Simulation summary

r2SCAN meta-GGA gives BiBO3 (space group P21/c) a ΔE(VB1–VB2) of 0.57 eV.
r2SCAN meta-GGA gives Rh4CaSr2Sb3 (space group P-4m2) an unsigned quadrupole coupling constant (QCC) of Ca of 3.03 MHz and a highest Ca NQR frequency of 0.650 MHz.